DFT results

Calculations on rhombohedral CrHgO$_2$ in R-3m (spins 90° spiral) with PBEsol yield a near-Fermi-level density of states (DOS, window half-width ≈ 0.4 eV) of 0.728 states/eV per atom, a maximum atom-resolved spin moment of 2.169 μB and a total energy with respect to the solution started from parallel spins of 105.4 meV per Cr atom.

Calculations on tetragonal Cs$_3$MnO$_4$ in I-42m with MACE-MPA-0+D3(BJ) (machine-learned potential) yield a cell volume per atom of 23.5 Å³/atom.

Calculations on Cd2SnPbP3As in P1 with HSE06 yield a calculated smallest direct gap of 0.388 eV.

With HSE06+D3, we obtain for triclinic C$_{20}$H$_{14}$N$_4$ in P-1 (at 6 GPa) a lattice constant a of 5.292 Å, a unit cell dimension b of 7.285 Å, a lattice constant c of 8.077 Å, a theoretical density of 1.755 g/cm3, a mean distance to the closest neighbouring atom of 1.152 Å and a shortest C–neighbor distance in the first coordination shell of 1.071 Å.